Computed values

formula & symmetry & case & functional & remark & result \\
\hline
Lu-doped wurtzite AlN with Lu on 25% of cation sites & - & no applied stress, one SQS realization with cell contents Al36Lu12N48 & r2SCAN+rVV10 & this method missed its lab check & basal-plane high-frequency permittivity ε_∞,11, 3 ∥ c 4.83; high-frequency dielectric constant parallel to the c axis 5.00 \\
reaction Ru(dmpd)2* → Ru(CH3C(CH)CHC(CH2)CH3)(dmpd)* + H* on Ru(0001) precovered with 7.5 NH per nm² & - & 1.59 nm² cell, dmpd: 2,4-dimethylpentadienyl & harmonic transition-state theory on rev-vdW-DF2 & this method missed its lab check on clean surfaces' barriers; the barrier may be too high, as the path starts above the reactants' lowest state; may be too fast, as any rise to the separated fragments isn't counted & decadic logarithm of the forward rate coefficient in s⁻¹ at 200 °C 8.8; decadic logarithm of the forward rate coefficient in s⁻¹ at 300 °C 9.5; decadic logarithm of the forward rate coefficient in s⁻¹ at 400 °C 10.0; log10(reaction probability per collision from the gas) at 300 °C, site blocking by the layer ignored -5.8 \\
beta-Si3N4 & P63/m & Ti on Si's site next to interstitial H, charge 0, spin 1/2, about Cs symmetry, nucleus: Ti with 5 N at 1.91 to 2.54 Å and 1 H at 2.32 Å, part of the defect and with the most spin & HSE06 hybrid DFT & - & Voronoi spin population of the atom 0.861 electrons; s-projected spin magnetization within the atom's PAW sphere 0.006 electrons; spin-up minus spin-down p occupation in the atom's PAW sphere 0.006 electrons; d contribution to the site's PAW-sphere spin magnetisation 0.819 electrons \\
gas-phase reaction Nb((CH3)3CN)(N(CH3)2)3 → Nb(N(CH3)2)3 + (CH3)3CN & - & - & ωB97M(2)//PBE0-D3(BJ) & not checked against measurements; a species has a lower, rearranged form & ΔH_rxn at 298 K 571.2 kJ/mol \\